Calculated properties

[LDA] YTl2BiSeS3 (space group Pm, #6) (remark: doubtful: it includes the strain energy of another functional's geometry): excess enthalpy over a mechanical mixture of P2/m YTl2BiS4 and P2/m YTl2BiSe4 = 7.001 meV atom⁻¹
[HSE06] YTl2BiSe2S2 (space group P2/m, #10) (remark: doubtful: it includes the strain energy of another functional's geometry): excess enthalpy over a mechanical mixture of P2/m YTl2BiS4 and P2/m YTl2BiSe4 = -1.904 meV atom⁻¹